crystal; symmetry; method; result
Zn₃Al₃SbAs₂Se₃; Cm; PET-MAD-S 1.6 (machine-learned potential); "shear modulus (Hill average) 32.59 GPa; Young's modulus (Hill average) 82.38 GPa; highest zone-centre vibration of the computed cell 360.2 cm⁻¹; energy of mixing from ZnAlAsSe and ZnAlSbSe in the R3m structure 3.879 meV/atom; Poisson's ratio (Hill average) 0.264; longitudinal speed of sound in a polycrystal 4.729 km/s"
La₂AuAl₇; P4mm; PET-OMAD-S (machine-learned potential); "shear modulus (Hill average) 31.94 GPa; Young's modulus (Hill average) 83.84 GPa; elastic constant C11 101.3 GPa; elastic constant C12 57.49 GPa; elastic constant C13 56.60 GPa; elastic constant C33 131.0 GPa"